First-principles data

Within hybrid DFT (HSE06), Si on C's site near the interface of nitrided SiO2 on the polar faces of 4H-SiC (0.7 Å into the 4H-SiC from interface 1, the Si face, (0001), of 4H-SiC against nitrided SiO2, at a site bonded to 4 Si) (remark: one site in one model; one charge is only metastable; includes a wider rearrangement of the stack; its rebonding leaves an atom further out short of a bond; not converged with the cell's size; this method missed its lab check) is found to have an E(+4/+2) − EV in terms of the 4H-SiC valence band edge of -0.12 eV, an E_CBM − ε(+4/+2) in 4H-SiC of 3.25 eV, an E(+4/+2) − EV, with EV of amorphous SiO2 of 2.44 eV and an EC − Et (+4/+2, a-SiO2) of 5.04 eV.